## Ga3PdSr (Cmcm), (101) surface plane
DFT-PBEsol results
workfunction: 3.82 eV

## GaSn2Bi (R3m), (11-20) surface
r2SCAN+rVV10 results
workfunction: 4.34 eV

## Ir2Tc (Cmcm), (131) surface plane
DFT (r2SCAN) results
workfunction: 5.22 eV

## D019 Mn3Ga (P63/mmc), (20-21) surface
DFT (r2SCAN) results
workfunction: 4.27 eV

## Mg2Rh3Sn (Cmmm), (111) surface plane
DFT (r2SCAN) results
workfunction: 4.17 eV

## Cu4Si3Y (P4/mmm), (101) surface plane
DFT (r2SCAN) results
workfunction: 3.35 eV

## CuTa2 (I4/mcm), (310) surface plane
DFT (r2SCAN) results
workfunction: 4.26 eV

## RuV3Zr2 (P63/mmc), (10-11) surface plane
DFT (r2SCAN) results
workfunction: 3.30 eV